AsBi3P2 [Cm] by r2SCAN+D3(BJ) (remark: doubtful: the cell and its end members may not have kept one structure) -> AsP5–AsBi5 mixing energy (Cm endmembers as reference) 45.25 meV per atom